[a collision-limit estimate on ωB97M(2)//PBE0-D3(BJ)] the gas-phase reaction SiMe3(vinyl) → SiMe3 + vinyl (remark: not checked against measurements): log10 of the upper limit to the high-pressure-limit rate constant (s⁻¹) at 200 °C = -27.8, log10 of the upper limit to the high-pressure-limit rate constant (s⁻¹) at 300 °C = -19.7, log10 of the upper limit to the high-pressure-limit rate constant (s⁻¹) at 400 °C = -13.9
[a collision-limit estimate on ωB97M-V//PBE0-D3(BJ)] the gas-phase reaction Ti(tBu)Cl3 → TiCl3 + tBu (remark: not checked against measurements; unsure, as CCSD(T) disagrees): log10 of the upper limit to the high-pressure-limit rate constant (s⁻¹) at 200 °C = 0.1, log10 of the upper limit to the high-pressure-limit rate constant (s⁻¹) at 300 °C = 3.5, log10 of the upper limit to the high-pressure-limit rate constant (s⁻¹) at 400 °C = 5.9
[a collision-limit estimate on r²SCAN-D4//PBE0-D3(BJ)] gas-phase reaction GeMe3(O2CH) → GeMe3 + O2CH (remark: not checked against measurements): log10 of the upper limit to the high-pressure-limit rate constant (s⁻¹) at 200 °C = -24.8, log10 of the upper limit to the high-pressure-limit rate constant (s⁻¹) at 300 °C = -17.2, log10 of the upper limit to the high-pressure-limit rate constant (s⁻¹) at 400 °C = -11.8
[a collision-limit estimate on ωB97M-V//PBE0-D3(BJ)] the gas-phase reaction Lu(NH2)3 → Lu(NH2)2 + NH2 (remark: not checked against measurements): log10 of the upper limit to the high-pressure-limit rate constant (s⁻¹) at 200 °C = -26.4, log10 of the upper limit to the high-pressure-limit rate constant (s⁻¹) at 300 °C = -18.5, log10 of the upper limit to the high-pressure-limit rate constant (s⁻¹) at 400 °C = -13.0
[a collision-limit estimate on CCSD(T)//PBE0-D3(BJ)] the gas-phase reaction Li(allyl) → Li + allyl (remark: not checked against measurements; the program warned about an electronic state): log10 of the upper limit to the high-pressure-limit rate constant (s⁻¹) at 200 °C = -6.9, log10 of the upper limit to the high-pressure-limit rate constant (s⁻¹) at 300 °C = -2.9, log10 of the upper limit to the high-pressure-limit rate constant (s⁻¹) at 400 °C = 0.0
[a collision-limit estimate on ωB97M(2)//PBE0-D3(BJ)] gas-phase reaction Ga(NH2) → Ga + NH2 (remark: not checked against measurements): log10 of the upper limit to the high-pressure-limit rate constant (s⁻¹) at 200 °C = -24.4, log10 of the upper limit to the high-pressure-limit rate constant (s⁻¹) at 300 °C = -17.4, log10 of the upper limit to the high-pressure-limit rate constant (s⁻¹) at 400 °C = -12.4
[a collision-limit estimate on CCSD(T)//PBE0-D3(BJ)] gas-phase reaction Rh(allyl)(chd) → Rh(chd) + allyl, chd: 1,3-cyclohexadiene (remark: not checked against measurements; a structure keeps a stray imaginary mode; the program warned about an electronic state): log10 of the upper limit to the high-pressure-limit rate constant (s⁻¹) at 200 °C = -19.9, log10 of the upper limit to the high-pressure-limit rate constant (s⁻¹) at 300 °C = -12.9, log10 of the upper limit to the high-pressure-limit rate constant (s⁻¹) at 400 °C = -8.0
[a collision-limit estimate on ωB97M(2)//PBE0-D3(BJ)] gas-phase reaction Ru(EtCp)2 → Ru(EtCp) + EtCp (remark: not checked against measurements; far from the other functionals): log10 of the upper limit to the high-pressure-limit rate constant (s⁻¹) at 200 °C = -47.0, log10 of the upper limit to the high-pressure-limit rate constant (s⁻¹) at 300 °C = -34.9, log10 of the upper limit to the high-pressure-limit rate constant (s⁻¹) at 400 °C = -26.4